tetragonal LaNbGe (P4/nmm) / r2SCAN / lanthanum 5d occupation number per atom: 2.2 / mean energy of the filled lanthanum 5d states measured from the Fermi level: -1.67 eV / lanthanum 4f occupation number per atom: 0.1 / mean energy of the filled lanthanum 4f states measured from the Fermi level: -1.21 eV / niobium 4d occupation number per atom: 4.2 / mean energy of the filled niobium 4d states measured from the Fermi level: -1.66 eV
tetragonal BaAu2Ge (I-4m2) / r2SCAN / barium 5p occupation number per atom: 6.0 / mean energy of the filled barium 5p states measured from the Fermi level: -13.64 eV / gold 5d occupation number per atom: 9.7 / mean energy of the filled gold 5d states measured from the Fermi level: -4.38 eV / germanium 4s occupation number per atom: 1.6 / mean energy of the filled germanium 4s states measured from the Fermi level: -8.48 eV
tetragonal CaPdCuAs2 (I-4m2) / r2SCAN / palladium 4d occupation number per atom: 9.4 / mean energy of the filled palladium 4d states measured from the Fermi level: -3.54 eV / copper 3d occupation number per atom: 9.8 / mean energy of the filled copper 3d states measured from the Fermi level: -3.26 eV / arsenic 4s occupation number per atom: 1.7 / mean energy of the filled arsenic 4s states measured from the Fermi level: -11.86 eV
triclinic TlInP2Se6 (P-1) / r2SCAN+rVV10 / phosphorus 3p occupation number per atom: 3.0 / selenium 4p occupation number per atom: 4.4 / barycentre of the filled part of the Se 4p band referenced to the valence band edge E_v: -2.32 eV
monoclinic Sc6As2Te3S (C2/m) / r2SCAN / scandium 3d occupation number per atom: 1.9 / mean energy of the filled scandium 3d states measured from the Fermi level: -2.93 eV / arsenic 4s occupation number per atom: 1.6 / mean energy of the filled arsenic 4s states measured from the Fermi level: -11.63 eV / arsenic 4p occupation number per atom: 4.1 / mean energy of the filled arsenic 4p states measured from the Fermi level: -3.53 eV
tetragonal MoNi4Pt3 (I4/mmm) / r2SCAN / molybdenum 4d occupation number per atom: 5.3 / mean energy of the filled molybdenum 4d states measured from the Fermi level: -3.48 eV / nickel 3d occupation number per atom: 8.8 / mean energy of the filled nickel 3d states measured from the Fermi level: -2.06 eV / platinum 5d occupation number per atom: 9.0 / mean energy of the filled platinum 5d states measured from the Fermi level: -3.93 eV
monoclinic SrLa2Ni4Ga2 (C2/m) / r2SCAN / lanthanum 5d occupation number per atom: 2.4 / mean energy of the filled lanthanum 5d states measured from the Fermi level: -2.02 eV / lanthanum 4f occupation number per atom: 0.2 / mean energy of the filled lanthanum 4f states measured from the Fermi level: -1.52 eV / nickel 3d occupation number per atom: 8.9 / mean energy of the filled nickel 3d states measured from the Fermi level: -1.80 eV
triclinic MnV5(PO4)6 (P1) / r2SCAN+U / oxygen 2p occupation number per atom: 5.0 / barycentre of the filled part of the O 2p band referenced to the valence band edge E_v: -4.66 eV